Ge2TeI2 (space group R-3m) by r2SCAN meta-GGA -> effective hole mass mh* along the direction of largest mass 1.05 m0, energy separation between the highest and second-highest valence bands at the VBM k-point 1.26 eV, minimum interband spacing to the next-higher band over near-edge electron states 0.00 eV, minimum energy spacing between the highest and second-highest valence bands near the band edge 1.00 eV, avg. in-plane mh* from r2SCAN 0.30 m0
Li2ThN2 (lithium thorium nitride) (space group P-3) by r2SCAN meta-GGA -> effective hole mass mh* along the direction of largest mass 1.09 m0, energy separation between the highest and second-highest valence bands at the VBM k-point 0.09 eV, minimum interband spacing to the next-higher band over near-edge electron states 0.00 eV, minimum energy spacing between the highest and second-highest valence bands near the band edge 0.07 eV, splitting between the spin-up and spin-down conduction band minima 0.00 eV, abs(Ev↑ − Ev↓) 0.00 eV
AgI (silver iodide) (space group F-43m) by r2SCAN meta-GGA -> effective hole mass mh* along the direction of largest mass 0.86 m0, energy separation between the highest and second-highest valence bands at the VBM k-point 0.00 eV, minimum interband spacing to the next-higher band over near-edge electron states 4.35 eV, minimum energy spacing between the highest and second-highest valence bands near the band edge 0.00 eV, splitting between the spin-up and spin-down conduction band minima 0.00 eV, abs(Ev↑ − Ev↓) 0.00 eV
CuIn3S5 (copper indium sulfide) (space group C222) by a calculation of effective masses (r2SCAN on HSE06+D3's structure, without spin-orbit coupling) (remark: or more) -> effective hole mass mh* along the direction of largest mass 50 m0
MgAs2O4 (space group P21/c) by r2SCAN meta-GGA -> effective hole mass mh* along the direction of largest mass 13.71 m0, energy separation between the highest and second-highest valence bands at the VBM k-point 0.09 eV, minimum interband spacing to the next-higher band over near-edge electron states 0.00 eV, minimum energy spacing between the highest and second-highest valence bands near the band edge 0.00 eV, splitting between the spin-up and spin-down conduction band minima 0.00 eV, abs(Ev↑ − Ev↓) 0.00 eV
BiNbO4 (bismuth niobium oxide) (space group P2/c) by r2SCAN meta-GGA -> effective hole mass mh* along the direction of largest mass 2.29 m0, energy separation between the highest and second-highest valence bands at the VBM k-point 0.86 eV, minimum interband spacing to the next-higher band over near-edge electron states 0.42 eV, minimum energy spacing between the highest and second-highest valence bands near the band edge 0.66 eV
ordered Mg0.5Zn0.5As2 (space group F222) by r2SCAN meta-GGA -> effective hole mass mh* along the direction of largest mass 0.94 m0, density of states effective mass of holes mdh 0.37 m0, energy separation between the highest and second-highest valence bands at the VBM k-point 0.62 eV, minimum energy spacing between the highest and second-highest valence bands near the band edge 0.51 eV, larger of the average electron and hole effective masses 0.34 m0
Nb2S4IBr3 (space group Cm) by r2SCAN+rVV10 (remark: or more) -> effective hole mass mh* along the direction of largest mass 50 m0
NaYTe2 (sodium yttrium telluride) (space group R-3m) by r2SCAN meta-GGA -> effective hole mass mh* along the direction of largest mass 2.785 m0, energy separation between the highest and second-highest valence bands at the VBM k-point 0.00 eV, Nv*K* (electrons) 4.6
CaY2Te4 (calcium yttrium telluride) (space group P2/m) by r2SCAN+rVV10 -> effective hole mass mh* along the direction of largest mass 0.93 m0, energy separation between the highest and second-highest valence bands at the VBM k-point 0.01 eV, minimum interband spacing to the next-higher band over near-edge electron states 1.21 eV, minimum energy spacing between the highest and second-highest valence bands near the band edge 0.00 eV
Cd2SbI (space group P-4m2) by r2SCAN+rVV10 -> effective hole mass mh* along the direction of largest mass 2.49 m0, energy separation between the highest and second-highest valence bands at the VBM k-point 0.00 eV, minimum interband spacing to the next-higher band over near-edge electron states 1.41 eV, minimum energy spacing between the highest and second-highest valence bands near the band edge 0.00 eV, splitting between the spin-up and spin-down conduction band minima 0.00 eV, abs(Ev↑ − Ev↓) 0.00 eV
Na2CaTa2O7 (sodium calcium tantalum oxide) (space group I4/mmm) by a calculation of effective masses (r2SCAN on HSE06's structure, without spin-orbit coupling) -> effective hole mass mh* along the direction of largest mass 11.82 m0, energy separation between the highest and second-highest valence bands at the VBM k-point 0.08 eV, minimum interband spacing to the next-higher band over near-edge electron states 0.12 eV, minimum energy spacing between the highest and second-highest valence bands near the band edge 0.00 eV
Tl2PdI4 (thallium palladium iodide) (space group P4/mmm) by r2SCAN+rVV10 -> effective hole mass mh* along the direction of largest mass 0.75 m0, energy separation between the highest and second-highest valence bands at the VBM k-point 0.33 eV, minimum interband spacing to the next-higher band over near-edge electron states 2.80 eV, minimum energy spacing between the highest and second-highest valence bands near the band edge 0.24 eV, maximum electron or hole effective mass over all directions 2.86 m0, DOS effective mass (electron or hole, whichever is larger) 0.70 m0
Sn2SiSe4 (space group Pc) by r2SCAN meta-GGA (remark: or more) -> effective hole mass mh* along the direction of largest mass 50 m0
beta-SnS by r2SCAN meta-GGA -> effective hole mass mh* along the direction of largest mass 0.60 m0, energy separation between the highest and second-highest valence bands at the VBM k-point 1.60 eV, minimum interband spacing to the next-higher band over near-edge electron states 2.61 eV, minimum energy spacing between the highest and second-highest valence bands near the band edge 1.28 eV, avg. in-plane mh* from r2SCAN 0.09 m0; vs measured: SnS (orthorhombic, Pnma): hole mass = 0.95 m_e (density-of-states)
BaPtBr6 (barium platinum bromide) (space group F-43m) by r2SCAN+rVV10 -> effective hole mass mh* along the direction of largest mass 1.44 m0, energy separation between the highest and second-highest valence bands at the VBM k-point 0.00 eV, minimum interband spacing to the next-higher band over near-edge electron states 1.30 eV, minimum energy spacing between the highest and second-highest valence bands near the band edge 0.00 eV, maximum electron or hole effective mass over all directions 1.44 m0, DOS effective mass (electron or hole, whichever is larger) 5.51 m0
Al4CO4 (space group Cm) by r2SCAN meta-GGA -> effective hole mass mh* along the direction of largest mass 8.74 m0, energy separation between the highest and second-highest valence bands at the VBM k-point 0.87 eV, minimum interband spacing to the next-higher band over near-edge electron states 2.60 eV, minimum energy spacing between the highest and second-highest valence bands near the band edge 0.78 eV
Mg2BiI (magnesium bismuth iodide) (space group P-3m1) by r2SCAN+rVV10 (remark: or more) -> effective hole mass mh* along the direction of largest mass 50 m0
CaSnI4 (calcium tin iodide) (space group Pmm2) by r2SCAN meta-GGA -> effective hole mass mh* along the direction of largest mass 1.00 m0, energy separation between the highest and second-highest valence bands at the VBM k-point 0.85 eV, minimum interband spacing to the next-higher band over near-edge electron states 1.23 eV, minimum energy spacing between the highest and second-highest valence bands near the band edge 0.69 eV, splitting between the spin-up and spin-down conduction band minima 0.00 eV, abs(Ev↑ − Ev↓) 0.00 eV
Ag2WS4 (silver tungsten sulfide) (space group I-42m) by r2SCAN meta-GGA -> effective hole mass mh* along the direction of largest mass 47.77 m0, energy separation between the highest and second-highest valence bands at the VBM k-point 0.31 eV, minimum interband spacing to the next-higher band over near-edge electron states 0.00 eV, minimum energy spacing between the highest and second-highest valence bands near the band edge 0.24 eV, avg. in-plane mh* from r2SCAN 0.76 m0
Sr2GaNbO6 (strontium gallium niobium oxide) (space group I4/m) by r2SCAN+rVV10 -> effective hole mass mh* along the direction of largest mass 2.70 m0, energy separation between the highest and second-highest valence bands at the VBM k-point 0.00 eV, minimum interband spacing to the next-higher band over near-edge electron states 0.00 eV, minimum energy spacing between the highest and second-highest valence bands near the band edge 0.00 eV, splitting between the spin-up and spin-down conduction band minima 0.00 eV, abs(Ev↑ − Ev↓) 0.00 eV
trigonal SbI3 by r2SCAN+rVV10 -> effective hole mass mh* along the direction of largest mass 2.68 m0, energy separation between the highest and second-highest valence bands at the VBM k-point 0.52 eV, minimum interband spacing to the next-higher band over near-edge electron states 0.01 eV, minimum energy spacing between the highest and second-highest valence bands near the band edge 0.12 eV, larger of the average electron and hole effective masses 2.16 m0
calcite-type InBO3 by r2SCAN meta-GGA -> effective hole mass mh* along the direction of largest mass 4.03 m0, energy separation between the highest and second-highest valence bands at the VBM k-point 0.57 eV, smallest direct gap between the first and second conduction bands near the band edge 3.39 eV, minimum energy spacing between the highest and second-highest valence bands near the band edge 0.19 eV
K2Sn2O3 (potassium tin oxide) (space group Pmmn) by r2SCAN meta-GGA -> effective hole mass mh* along the direction of largest mass 0.42 m0, energy separation between the highest and second-highest valence bands at the VBM k-point 1.12 eV, minimum interband spacing to the next-higher band over near-edge electron states 0.01 eV, minimum energy spacing between the highest and second-highest valence bands near the band edge 1.01 eV, larger of the average electron and hole effective masses 0.53 m0
HgSi2O4 (space group Imma) by DFT (PBE) (remark: or more) -> effective hole mass mh* along the direction of largest mass 50 m0
GaPSeS3 (space group P21/c) by r2SCAN+rVV10 -> effective hole mass mh* along the direction of largest mass 9.63 m0, energy separation between the highest and second-highest valence bands at the VBM k-point 0.33 eV, minimum interband spacing to the next-higher band over near-edge electron states 0.00 eV, minimum energy spacing between the highest and second-highest valence bands near the band edge 0.18 eV, splitting between the spin-up and spin-down conduction band minima 0.00 eV, abs(Ev↑ − Ev↓) 0.00 eV
ZrSnO3 (zirconium tin oxide) (space group R-3) by r2SCAN meta-GGA -> effective hole mass mh* along the direction of largest mass 0.89 m0, density of states effective mass of holes mdh 0.62 m0, energy separation between the highest and second-highest valence bands at the VBM k-point 2.23 eV, minimum energy spacing between the highest and second-highest valence bands near the band edge 1.92 eV, average in-plane mh* 0.54 m0
Ba3Th3Sb2As4 (space group P-3m1) by r2SCAN+rVV10 -> effective hole mass mh* along the direction of largest mass 39.06 m0, energy separation between the highest and second-highest valence bands at the VBM k-point 0.00 eV, minimum interband spacing to the next-higher band over near-edge electron states 0.31 eV, minimum energy spacing between the highest and second-highest valence bands near the band edge 0.00 eV, larger of the average electron and hole effective masses 0.75 m0, contrast between the preferred directions of electrons and holes 9.3
Ca2FeN2 (space group C2/m) by r2SCAN meta-GGA -> effective hole mass mh* along the direction of largest mass 47.71 m0, energy separation between the highest and second-highest valence bands at the VBM k-point 0.45 eV, minimum interband spacing to the next-higher band over near-edge electron states 0.00 eV, minimum energy spacing between the highest and second-highest valence bands near the band edge 0.29 eV, splitting between the spin-up and spin-down conduction band minima 0.00 eV, abs(Ev↑ − Ev↓) 0.00 eV
Rb2AgSbI6 (space group R-3) by r2SCAN+rVV10 -> effective hole mass mh* along the direction of largest mass 0.39 m0, energy separation between the highest and second-highest valence bands at the VBM k-point 0.78 eV, minimum interband spacing to the next-higher band over near-edge electron states 1.62 eV, minimum energy spacing between the highest and second-highest valence bands near the band edge 0.68 eV, maximum electron or hole effective mass over all directions 0.39 m0, DOS effective mass (electron or hole, whichever is larger) 1.07 m0
rock-salt BaTe (space group Fm-3m) by r2SCAN+rVV10 -> effective hole mass mh* along the direction of largest mass 0.64 m0, energy separation between the highest and second-highest valence bands at the VBM k-point 0.00 eV, minimum interband spacing to the next-higher band over near-edge electron states 2.88 eV, minimum energy spacing between the highest and second-highest valence bands near the band edge 0.00 eV
NaMnSb (sodium manganese antimonide) (space group P4/nmm) by r2SCAN meta-GGA -> effective hole mass mh* along the direction of largest mass 4.89 m0, energy separation between the highest and second-highest valence bands at the VBM k-point 0.00 eV, minimum interband spacing to the next-higher band over near-edge electron states 0.00 eV, minimum energy spacing between the highest and second-highest valence bands near the band edge 0.00 eV